With TASK on r2SCAN geometries, we obtain for bulk GaN (P63mc) in which germanium occupies 2.78% of the nitrogen positions (impurity density 1.2×10²¹ cm⁻³) (periodic array of neutral dopants, at the undoped r2SCAN lattice, no spin-orbit coupling) (remark: not checked against measurements; the valence band edge is ill-defined) a calculated mean energy of the lowest minority-spin impurity band in the gap (above the valence band edge) of 0.83 eV, a calculated bottom of the lowest minority-spin impurity band in the gap (above the valence band edge) of 0.77 eV, a calculated top of the lowest minority-spin impurity band in the gap (above the valence band edge) of 0.86 eV, a filling of the lowest minority-spin impurity band in the gap of 100 %, a share on Ge of the lowest minority-spin impurity band in the gap of 30 % and a share on Ge's neighbors of the lowest minority-spin impurity band in the gap of 25 %.